Computed values

Formula; Symmetry; Case; Method; Remark; Result
α-cristobalite SiO2(101) with 4.9 Q³ silanols/nm²; -; "Si atom (in C3H9O5Si; bonded to 3 O, and to O of the surface) of the adsorbed product of the step O-SiMe(OMe)2* + O3 → O-Si(OMe)2(OOOMe)* (earlier: SiMe(OMe)3 binds at O-H and loses OMe as MeOH), coverage = 0.61/nm2"; PBEsol ΔSCF on r2SCAN+rVV10 geometries; "not checked against measurements; the product may have lower forms"; core-level Si 2p3/2 binding-energy shift (relative to Si bonded to 3 O and C in gaseous SiMe(OMe)3) 1.14 eV
interstitial O in the SiO2/Si(111) interface region; -; depth 0.7 Å in Si (interface 2), bonded to 2 Si in charge state 0 and to 2 Si in charge state -2; HSE06; "one site in one model; its rebonding leaves an atom further out short of a bond; its depth differs with its charge"; "total spin magnetisation in charge state -2 0.00 Bohr magnetons; shortest bond distance from the O atom, to a neighbouring Si, charge state -2 1.707 Å; IAO charge on the oxygen atom (q = -2) -0.95 e"
Si (silicon); -; carbon–bismuth defect pair (C_i–Bi_Si), spin-polarized, total moment 1 μB at charge state 0 and 0 μB at charge state -1; HSE06 + one-dimensional multiphonon theory; "other routes probably dominate; such values missed their lab check badly, and real capture can be far faster"; "direct multiphonon electron capture cross-section at 300 K, charge state 0 1e-16 cm²; direct multiphonon electron capture cross-section at 150 K, charge state 0 2.7e-17 cm²; direct multiphonon electron capture cross-section at 450 K, charge state 0 2.6e-16 cm²; Cn (300 K, direct multiphonon capture, defect charge q = 0 before capture) 2.1e-09 cm³/s; activation energy of the electron capture cross-section near 300 K, charge state 0 0.06 eV"
non-crystalline In-Zn oxide of metal composition In:Zn = 1:2; -; O atom (neighbours Zn at 2.03 Å (which has 4 O), Zn at 2.06 Å (4 O), Zn at 2.11 Å (5 O), In at 2.38 Å (6 O)), quenched structure 1, no defects, broadening of 1 eV, energy axis shifted so the ZnO peak matches experiment; r2SCAN with a full core hole; "not checked against measurements; a learned potential made the glass"; "O K-edge absorption intensity at the top of peak 1 of 2 (as a cross section) 1.20 Mb; O K-edge XANES peak height (absolute cross section, 2nd of 2 peaks) 0.78 Mb"
hydroxylated (-111) face of monoclinic-phase HfO2 with singly coordinated OH at 2.3 nm⁻² and bridging OH at 2.3 nm⁻²; -; band of the O-H stretch of weakly hydrogen-bonded OH bonded to Al and Hf (one mode per cell) at the reacting site after the step O-H* + AlEt3 → O-AlEt2* + C2H6, in-plane cell area of 1.3 nm²; GGA-PBEsol; "not checked against measurements; the product may have lower forms; rough, from few k-points"; total in-plane IR intensity per cell (both components added) 110 km/mol
4H-silicon carbide; -; hydrogen–magnesium defect pair (H_i–Mg_Si), k configuration on the Si sublattice, M(q = 0) = 1 μ_B, M(q = -1) = 0 μ_B; HSE06; "from an extrapolated curve; such barriers missed their lab check, and real ones can be far lower"; classical hole trapping barrier from configuration-coordinate potential energy curves, defect charge -1 before capture 0.16 eV
Al2SbAs; P-4m2; interstitial Ar, an ordered alloy; r2SCAN+rVV10 with HSE06 band edges; "the carriers may be the host's own; a charge may not be stable; a lower state may be missing; spin-orbit coupling matters here, and is left out"; "transition level ε(0/2+) measured from the VBM 0.07 eV; transition level ε(0/2+) measured down from the CBM 1.26 eV"
Zr in place of one Ni atom in the top plane of the Ni-terminated δ-Ni2Si(100) surface; -; axes b < a < c; RPBE on rescaled rev-vdW-DF2 geometries; "the same calculation in rev-vdW-DF2 missed its lab check on pure metals; the clean slab may be magnetic"; Zr-for-Ni substitutional energy E_subst (reference states: pure solid Zr, pure ferromagnetic solid Ni) -0.06 eV